DFT results

r²SCAN gives an O atom (bonded to 2 In and 1 Zn at 1.91 to 2.13 Å) in low-density a-InGaZnO4 model with ρ = 5.24 g·cm⁻³ (pristine structure from quench run 8) (remark: such values missed their lab check; a learned potential made the glass) a ¹⁷O quadrupole coupling constant (C_Q) of 2.58 MHz and an asymmetry parameter η of the electric field gradient tensor of 0.12.